crystal, space group, method, result, lab value
K2AcPaTe4, "P2/m, monoclinic", r2SCAN+rVV10, Ac magnetic moment 0.03 μ_B; Pa magnetic moment 1.58 μ_B, -
Na4Ag3BaF12, "Im-3, cubic", r2SCAN, Ag magnetic moment 0.56 μ_B; F magnetic moment 0.11 μ_B, -
Ac2NiCoO6, "R-3, rhombohedral", r2SCAN+U, Ni magnetic moment 1.53 μ_B; Co magnetic moment 1.53 μ_B; O magnetic moment -0.04 μ_B, -
Ba2MnNpS6, "C2/m, monoclinic", r2SCAN, Mn magnetic moment 3.87 μ_B; Np magnetic moment 2.20 μ_B, -
CsMnGe2Br8, "P-1, triclinic", r2SCAN+U+rVV10, Mn magnetic moment 4.01 μ_B, -
Fe2Pd8Pt, C2/m, r2SCAN, Fe magnetic moment 3.53 μ_B; Pt magnetic moment 0.35 μ_B, -
V6MnFe, P4/mmm, r2SCAN, Mn magnetic moment 1.80 μ_B; Fe magnetic moment 1.81 μ_B, -
Mo2Mn21C6, Fm-3m, r2SCAN, Mo magnetic moment -0.48 μ_B, -
MnFe6Ge, "P-6m2, hexagonal", r2SCAN, Mn magnetic moment -3.90 μ_B; Ge magnetic moment -0.16 μ_B, -
Co3Ni, "P-6m2, hexagonal", r2SCAN, Ni magnetic moment 0.79 μ_B, -
HfPd2Zn3, "P4mm, tetragonal", r2SCAN, Hf magnetic moment 0.23 μ_B, -
LiTiVSe4, "Cm, monoclinic", r2SCAN, Ti magnetic moment 0.17 μ_B; V magnetic moment 1.77 μ_B, -
SrRuO3, "R-3c, rhombohedral", r2SCAN, Ru magnetic moment 1.13 μ_B; O magnetic moment 0.17 μ_B, "SrRuO3 (perovskite, Pnma): ordered moment = 1.4 μB (for Ru, neutron diffraction)"
FeCo6Rh, "Amm2, orthorhombic", r2SCAN, Fe magnetic moment 3.03 μ_B; Rh magnetic moment 0.83 μ_B, -
Rb4NaCd3F12, Im-3m, r2SCAN, Cd magnetic moment 0.08 μ_B, -
Cs6RuF12, "R-3, rhombohedral", r2SCAN, Ru magnetic moment 1.64 μ_B, -